F on O's site in cubic Y2O3 (Ia-3) (net spin 0 μB at charge +1 and 1 μB at charge 0) was studied in HSE06 (remark: such energies were too low in their lab check), where its vertical photoionization energy (electron release from charge 0) equals 1.96 eV.
Within r²SCAN, the Ge_Si-Na_i complex in low quartz (SiO2) (net spin 0 μB at charge +1 and 1 μB at charge 0, in a metastable form at charge 0) (remark: one charge is never the lowest (negative U); such energies were too low in their lab check) is found to have a vertical photoionization energy (electron release from charge 0) of 4.01 eV and a vertical emission energy if radiative (hole capture at charge 0) of 2.60 eV.